DFT results

- rhombohedral TiW3C4 in R-3m, (10-11) slab: r2SCAN meta-GGA E_surf 3.2 J/m2
- rhombohedral Ca21HgSn6Te28 in R-3, (01-15) slab: r2SCAN meta-GGA E_surf 0.4 J/m2